| Crystal | Space group | Case | Method | Remark | Result | experimental value |
|---|---|---|---|---|---|---|
| InSn | Cmme | - | PBEsol | - | electronic DOS in a window of about ±0.2 eV centered on the Fermi energy 0.469 states/eV per atom; Fermi velocity averaged over the Fermi surface 10.11 10⁵ m/s | - |
| Cr3Si-type Nb3Si | - | at 4 GPa | PBE | - | electronic DOS in a window of about ±0.2 eV centered on the Fermi energy 1.311 states/eV per atom | - |
| FeNi | No. 99 | -0.5% biaxial strain in the (001) plane | PBEsol | - | electronic DOS in a window of about ±0.2 eV centered on the Fermi energy 0.754 states/eV per atom; spin polarisation near the Fermi level -48.45 %; largest local spin magnetic moment μ_spin 2.679 μB | unstrained Fe0.5Ni0.5 (alloy, Fm-3m): ordered moment = 2.54 μB (single crystal, for Fe, 300 K, disordered, neutron scattering) |
| Br3RbZr | No. 194 | +3% shear strain between [1-100] and [11-20] | PBEsol | - | electronic DOS in a window of about ±0.2 eV centered on the Fermi energy 0.472 states/eV per atom; energy difference ΔE with respect to the unstrained lattice 0.402 meV/atom; τ 0.157 GPa | - |
| Ba2BiNbO6 | P4/mmm | - | LDA | - | electronic DOS in a window of about ±0.2 eV centered on the Fermi energy 0.115 states/eV per atom | - |
| In2PSb | P3m1 | - | r2SCAN | doubtful | electronic DOS in a window of about ±0.2 eV centered on the Fermi energy 0.024 states/eV per atom | - |
| C3CrNbTa | No. 107 | - | LDA | - | electronic DOS in a window of about ±0.2 eV centered on the Fermi energy 0.521 states/eV per atom; spin polarisation near the Fermi level 23.75 %; largest local spin magnetic moment μ_spin 1.521 μB | - |
| S4SnV | - | free-standing 2D crystal, +1% uniaxial strain in its plane, at right angles to a shortest lattice vector | PBE | - | electronic DOS in a window of about ±0.2 eV centered on the Fermi energy 0.429 states/eV per atom; spin polarisation near the Fermi level 61.11 %; largest local spin magnetic moment μ_spin 0.731 μB | - |
| RuFe2Ni | P4/mmm | - | SCAN | - | electronic DOS in a window of about ±0.2 eV centered on the Fermi energy 1.303 states/eV per atom; Fermi velocity averaged over the Fermi surface 2.082 10⁵ m/s; spin polarisation near the Fermi level -12.17 %; largest local spin magnetic moment μ_spin 2.947 μB | - |
| ZrWMo2N4 | P2/m | +1.5% uniaxial strain along [010] | r2SCAN | - | electronic DOS in a window of about ±0.2 eV centered on the Fermi energy 0.450 states/eV per atom; energy difference ΔE with respect to the unstrained lattice 2.867 meV/atom; stress along the uniaxial loading direction (positive for tension) 5.679 GPa | - |
| CCo3Li | No. 221 | spins ferromagnetic | PBEsol | - | electronic DOS in a window of about ±0.2 eV centered on the Fermi energy 0.995 states/eV per atom; spin polarisation near the Fermi level -79.88 %; largest local spin magnetic moment μ_spin 0.702 μB | - |
| AuBiPdSn | No. 156 | - | r2SCAN | - | electronic DOS in a window of about ±0.2 eV centered on the Fermi energy 0.405 states/eV per atom | - |